r²SCAN+rVV10 run on Sr₂ZnBiSb [No. 36] finished: splitting of the top two valence bands = 0.01 eV
r²SCAN run on Lu11Y5O24 [P1] finished: splitting of the top two valence bands = 0.01 eV
r²SCAN run on K₃NaOsO₆ [No. 167] finished: splitting of the top two valence bands = 0.00 eV
r²SCAN+rVV10 run on Sr3P2 [I-42d] finished: splitting of the top two valence bands = 0.00 eV
r²SCAN run on Ba₂Ti₇O₁₆ [No. 148] finished: splitting of the top two valence bands = 0.00 eV
r²SCAN+rVV10 run on Ba₂CaTe₃ [No. 164] finished: splitting of the top two valence bands = 0.03 eV
r²SCAN+rVV10 run on Rb₂PbTeS [No. 11] finished: splitting of the top two valence bands = 0.31 eV
r²SCAN run on lithium dihydrogen arsenate [No. 33] finished: splitting of the top two valence bands = 0.00 eV
r²SCAN run on LiCaLaS3 [Pnma] finished: splitting of the top two valence bands = 0.01 eV
r²SCAN+rVV10 run on Rb₂GeCl₅F [No. 107] finished: splitting of the top two valence bands = 0.10 eV
r²SCAN+rVV10 run on CsBePaS4 [P21/m] finished: splitting of the top two valence bands = 0.46 eV
r²SCAN+rVV10 run on Rb2AcBiSe4 [P2/m] finished: splitting of the top two valence bands = 0.20 eV
r²SCAN+rVV10 run on Fr₂TlYI₆ [No. 225] finished: splitting of the top two valence bands = 0.43 eV
r²SCAN run on Ba₄Nb₂TeO₁₂ [No. 160] finished: splitting of the top two valence bands = 0.00 eV
r²SCAN run on magnesium wolframate [No. 60] finished: splitting of the top two valence bands = 0.06 eV
r²SCAN run on GaZr₂(PO₄)₃ [No. 167] finished: splitting of the top two valence bands = 0.00 eV